DFT results

Crystal  Space group  System  Theory  Remark  Work function φ [eV]
HfVS2Se2  -  neutral vanadium-site vacancy in a sheet, 36-atom cell  r²SCAN  -  5.9
Zr2TiPdTe8  -  sheet  LDA  doubtful  5.0
V3Cu2  I4/mmm, no. 139  (001) facet, 20.6 Å film  PBEsol  -  4.6
SrCo2Ga2  P4/nmm, no. 129  (100) facet, 10.4 Å film  optB88-vdW  -  3.2
Sc3ZnAl2  P4/mmm, no. 123  (110) facet, 9.3 Å film  r²SCAN  -  3.7
PtCu3  P63/mmc, no. 194  (0001) facet, 4.2 Å film  HSE06  doubtful  5.0
Nb8Co  I4/mmm, no. 139  (100) facet, 9.6 Å film  HSE06  doubtful  3.7
Pt4CuGa  C2/m, no. 12  (100) facet, 22.0 Å film  PBEsol  -  5.7
FePt2Ni6  C2/m  (001) surface, 14.4 Å film  r2SCAN+rVV10  -  4.9
VPd2Cu  P4/mmm, no. 123  (110) facet, 7.7 Å film  PBEsol  -  4.7
Pd6Cu2Ge  C2/m, no. 12  (100) facet, 8.0 Å film  v2-sregTM  -  4.7
CoAl12  Im-3, no. 204  (001) facet, 7.4 Å film  PBEsol  -  4.1
Tl2CdGeSe4  I-42m  (001) surface, 10.0 Å film  sX-LDA  doubtful: the run may have ended in a false, metastable or unconverged electronic or spin state  5.6
hexagonal ditungsten trinitride  -  sheet, 3 layers  rVV10  -  7.1
SrPdSb  I41md, no. 109  (100) facet, 4.5 Å film  r2SCAN+SOC  -  3.1
PtAu5  Cmmm, no. 65  (010) facet, 11.9 Å film  HSE06  doubtful: the k-mesh, or the interpolation on it, may be too coarse  5.2
TiW4  I4/m  (110) surface, 10.0 Å film  LDA  -  3.9
Ba2P  Fd-3m  (001) surface, 13.1 Å film  HISS  -  2.3
VNbO4  Cmm2, no. 35  (010) facet, 10.0 Å film  r²SCAN  -  5.0
ZrIr2In  I4/mmm  (100) surface, 6.4 Å film  HSE12s+SOC  -  4.2
La2PdAgGe2  P-6m2, no. 187  (11-20) facet, 11.0 Å film  rMS-RPBEl  -  3.6
Pt3SeS5  -  Al atom occupying a Pt lattice site (next to 6 S) in a sheet, 1 in 9  vdW-DF2  doubtful  6.4
Nb6VPt  I4/mmm, no. 139  (100) facet, 6.8 Å film  r²SCAN  -  4.4
Ti6GaN  -  (11-20) film, about 12 Å thick (on the ordered crystal's own axes), with Zr for the outermost Ti  PBEsol  -  3.5